Computed values

When Ta₂ScLaO₈ (C2, monoclinic) (-3% biaxial strain in the (100) plane) is calculated with PET-MAD-S 1.6+D3(BJ) (machine-learned potential), the ΔE vs. the undeformed cell is 21.88 meV atom⁻¹ and the average in-plane stress (σ$_{xx}$ + σ$_{yy}$)/2 (tensile > 0) is -10.10 GPa.